Computed values

Q: What does HISS give for the (10$\bar{1}$0) surface of manganese hafnium fluoride MnHfF$_6$ (R$\bar{3}$) (8.3-Å-thick slab)?
A: The E$_{vac}$ − E$_{VBM}$ is 8.51 eV.

Q: What does DFT-r2SCAN give for Si substituting for As (site 1 of 2) in In3PAsSb (Pm) (1 in 4)?
A: The substitutional energy is 1.52 eV.